Computed values

crystal; symmetry; functional; RI (long-wavelength limit); high-frequency dielectric constant ε_∞; refractive index at 589 nm; long-wavelength birefringence; birefringence Δn at 589 nm; ν_d
cesium strontium copper hydride (Cs2SrCu2H6); R-3m; r2SCAN shifted to the HSE06 gap; 1.89; 3.59; 1.99; 0.040; 0.031; 11
sodium magnesium telluride (Na2MgTe2); Ibam; r2SCAN+rVV10 shifted to the HSE06 gap; 2.23; 4.98; 2.39; 0.046; 0.059; 10